* baddeleyite-type TaNO, (001)-oriented surface, 10.2 Å slab: DFT (PBEsol) valence band maximum below the vacuum level 7.0 eV